DFT results

According to PBEsol, Al$_5$PAsSb$_3$ (R3m) has a harmonic average of the effective mass of holes over crystal directions of 0.212 m_e, a VRH shear modulus G of 32.71 GPa, a Young's modulus (Voigt–Reuss–Hill average) of 83.22 GPa, a C$_{11}$ of 108.9 GPa and a C$_{12}$ of 37.88 GPa.